Calculated properties

DFT-PBEsol run on β′-molybdenum trioxide [P2₁/c, monoclinic], Si-on-Mo substitution (4-fold site), 1 in 8 finished: computed E_LUMO − E_HOMO = 0.000 eV
DFT-HSE06 run on hexagonal Sc₄GaC₂Bi [P6̄m2, hexagonal], (112̄0)-oriented surface, 5.0 Å film (remark: doubtful: it includes the strain energy of another functional's geometry) finished: surface energy σ = 1.55 J/m²